Simulation summary

When a zirconium–scandium defect pair (Zr(Al)–Sc(Al)) in w-AlN (charge 0, spin 1/2, about C1 symmetry, nucleus: Al with 4 N at 1.88 to 1.89 Å, 3.2 Å from the atom with the most spin) is calculated with PBEsol on HSE06 geometries (remark: the isotropic part lacks core polarization), the a_iso(²⁷Al) is 19.4 MHz and the axial part b of the aluminum-27 hyperfine interaction (A∥ = A_iso + 2b) is 0.69 MHz.
When Hf on Al's site next to a vacancy of Al in θ-Al2O3 in C2/m (charge -1, spin 1/2, on the Al site with 4 O at a mean 1.77 Å and the Al site with 6 O at a mean 1.93 Å, about Cs symmetry, nucleus: Al with 6 O at 1.84 to 1.97 Å, part of the defect, 3.48 Å from the atom with the most spin) is calculated with r²SCAN on HSE06 geometries (remark: the isotropic part lacks core polarization), the a_iso(²⁷Al) is -0.66 MHz and the axial part b of the aluminum-27 hyperfine interaction (A∥ = A_iso + 2b) is 0.45 MHz.